First-principles data

Formula & System & Functional & Remark & Intensity-weighted mean harmonic frequency [cm⁻¹] \\
\hline
bare α-quartz SiO$_{2}$(0001), closed by siloxane bridges & band of the antisymmetric C-H stretch of CH3 bonded to N (the lower in wavenumber of 2 such; 2 modes per cell) at the reacting site after the step SiMe3(NMe2) → SiMe3* + NMe2*, 1.4 nm² cell & rev-vdW-DF2 & such values missed their lab check in r2SCAN+rVV10; the product may have lower forms & 2934 \\